First-principles data

Q: What does DFT (r2SCAN) give for interstitial C at the coincidence interface of Si-terminated CoSi2(111) with bcc Ta(110) (A = 1.22 nm² per solute, coincidence lattice of 5:8 surface meshes, azimuthal rotation 24.7°, Ta strained by 0.5% and -1.5%) (remark: not checked against measurements; an idealized interface, with no sites tried inside the Ta; it's nearly two separate defects in one place; on the faces it's nearly two separate defects; the conductor would break within itself first)?
A: The free-surface segregation energy from its most stable form, which pushes one Co off its site into an interstice, in bulk CoSi2 (negative if bound) (solute on the Ta fracture surface) is -3.77 eV.